Calculations on CdSbSe2Cl (space group #12) with r2SCAN+rVV10 shifted to the HSE06 gap yield a calculated excess of the optical onset over the energy gap of 0.50 eV, a direct absorption edge (α = 10 μm⁻¹) of 2.63 eV, a direct-transition absorption coefficient α(589 nm) of 0.10 per μm and a η_max of an ideal 0.5 μm thick solar cell (direct transitions only) of 13.0 %. Calculations on ordered K0.5Na0.5CeBr4 (space group #10) with r2SCAN+U yield a barycentre of the filled part of the Br 4p band referenced to the valence band edge Ev of -2.09 eV. With DFT (r2SCAN), we obtain for Ir4Ni3V2 (space group #12) a plasma frequency ωp of 3.63 eV, a root-mean-square Fermi velocity of 2.63 ×10⁵ m/s, an electrical resistivity times electron MFP of 11.1 ×10⁻¹⁶ Ω m², a lowest free-carrier plasma energy of 3.30 eV, a maximum plasma energy ħω_p of 3.95 eV and a best-axis ρλ of 9.75 ×10⁻¹⁶ Ω m². With DFT (r2SCAN), we obtain for Pt3NiGe (space group #62) an avg. Bader vol. (Ni) of 10.0 Å^3, an avg. Bader vol. (Pt) of 17.0 Å^3 and an avg. Bader vol. (Ge) of 11.3 Å^3. With DFT (r2SCAN), we obtain for Ca2MgIr3 (space group P63/mmc) a μ0M of 0.052 T and a spin polarization at EF of -44 %. Calculations on CuTa2O6 (space group C2/m) with DFT (r2SCAN) yield a ΔHf of -2.49 eV per atom. Calculations on MnNb4Si (space group #124) with DFT (r2SCAN) yield a d ln μ/d ln V of the magnetic moment μ of 2.30 and a bulk modulus of 179 GPa. Calculations on ordered Ba0.5Ca0.5AuGe (space group #164) with DFT (r2SCAN) yield a volume-specific absorption cross-section σ_abs/V of a small sphere in H₂O (400–700 nm) of 16 μm²/μm³ and a volume-specific absorption cross-section σ_abs/V of a small sphere in H₂O (700–1350 nm) of 8.2 μm²/μm³.